Crystal & Space group & System & Theory & Result \\
\hline
tetragonal In$_{5}$GaS$_{8}$ & I-4, No. 82 & - & PET-OMAD-S (machine-learned potential) & elastic tensor component C$_{44}$ 18.40 GPa; polycrystalline Poisson's ratio ν (Hill average) 0.317; longitudinal sound velocity v$_{l}$ (polycrystalline) 3.980 km s⁻¹; polycrystalline shear wave velocity 2.061 km s⁻¹; Debye temperature Θ$_{D}$ from the average sound velocity 241.3 K \\
KNa2Au3C6 & C2/m & - & r²SCAN & electron band mass 0.32 mₑ \\
cubic KSrHgAs & F-43m, No. 216 & - & GGA-PBEsol & elastic tensor component C$_{44}$ 21.63 GPa; polycrystalline Poisson's ratio ν (Hill average) 0.232; longitudinal sound velocity v$_{l}$ (polycrystalline) 3.202 km s⁻¹; polycrystalline shear wave velocity 1.892 km s⁻¹; Debye temperature Θ$_{D}$ from the average sound velocity 204.1 K \\
tetragonal BaMgPt$_{2}$Si & I-4m2, No. 119 & - & r²SCAN & heat of formation -0.82 eV atom⁻¹ \\
monoclinic iron arsenic sulfide & P2$_{1}$/c, No. 14 & under 4.5 GPa pressure & r²SCAN & G$_{VRH}$ 138.7 GPa; E$_{VRH}$ 329.0 GPa; polycrystalline Poisson's ratio ν (Hill average) 0.186; longitudinal sound velocity v$_{l}$ (polycrystalline) 7.430 km s⁻¹; polycrystalline shear wave velocity 4.614 km s⁻¹ \\
orthorhombic CdHg$_{2}$Zn$_{3}$Se$_{6}$ & Pmm2, No. 25 & - & PBE0-1/3 & calculated bandgap 2.40 eV \\
orthorhombic Pd$_{2}$CuAl & Cmmm, No. 65 & - & r²SCAN+SOC & average volume per atom 13.6 Å3/atom \\
trigonal Hf$_{2}$TiSnC$_{4}$ & P3m1, No. 156 & - & mTASK & hole effective mass m$_{h}$* harmonically averaged over directions 0.432 mₑ \\
triclinic WMo$_{2}$ & P-1, No. 2 & +3% (010) biaxial strain & EAM (force field) & total energy per atom referenced to zero strain 40.73 meV/atom; average in-plane stress (tensile positive) 13.26 GPa \\
cubic TiVMoPt & F-43m, No. 216 & - & DFT-LDA & average volume per atom 14.2 Å3/atom \\
cubic Rh$_{2}$CuGa & Fm-3m, No. 225 & - & LDA+SOC & heat of formation -0.37 eV atom⁻¹ \\
monoclinic CaSiP$_{2}$O$_{8}$ & C2/m, No. 12 & - & r²SCAN & electron band mass 0.53 mₑ \\